[PBEsol] hexagonal Ca-Hf-Fe compound CaHfFe₄ (space group P6̄m2, hexagonal), treated as non-magnetic: theoretical band gap = 0.0 eV
[r2SCAN] trigonal silver lead titanium oxide (Ag₂PbTiO₄) (space group P3̄m1, trigonal), at 4 GPa: volume = 14 Å³/atom